| formula | space group | system | method | remark | result |
|---|---|---|---|---|---|
| CuAu-I ordered In<sub>0.5</sub>Ga<sub>0.5</sub>As | P-4m2, #115 | substitutional Re on the Ga site, an ordered alloy, in its lowest form at each charge | r²SCAN | not checked against measurements | lowest eigenvalue of the elastic dipole tensor in charge state 0 (positive for lattice expansion) -0.7 eV; intermediate principal elastic dipole component, charge 0 (sign convention: positive = expansive) -0.7 eV; elastic dipole tensor, max. principal value (q = 0, > 0 for expansion) -0.3 eV |
| tetragonal (P42/nmc) HfO<sub>2</sub> co-doped with 3.12 at.% Al and 3.12 at.% P (cation basis) | - | stress-free, one quasi-random Hf30AlPO64 cell | GGA-PBEsol | the same calculation in r2SCAN+rVV10 missed its lab check; the tetragonal cell is distorted, and is tetragonal only on average | tr(ε^S)/3 (static, relative) 37.7; smallest principal component of the clamped static dielectric tensor 22.0; intermediate principal static dielectric constant at constant strain 40.4; largest principal static dielectric constant at fixed strain 50.6 |
| Ru(chd)(CO)3 adsorbed on Ru(10-15) precovered with 5.9 CO per nm² | - | 1.69 nm² cell, chd: 1,3-cyclohexadiene | r2SCAN+rVV10//rev-vdW-DF2 | the same calculation in rev-vdW-DF2 missed its lab check on clean surfaces | E<sub>ad</sub> (negative = bound) -4.41 eV |
| wurtzite GaN | P6<sub>3</sub>mc, #186 | Mn–vacancy defect pair (Mn<sub>Ga</sub>–V<sub>Ga</sub>), in its lowest form at each charge | HSE | the spin is unsure; not checked against measurements | lowest eigenvalue of the elastic dipole tensor in charge state 0 (positive for lattice expansion) 0.3 eV; intermediate principal elastic dipole component, charge 0 (sign convention: positive = expansive) 5.0 eV; elastic dipole tensor, max. principal value (q = 0, > 0 for expansion) 6.3 eV |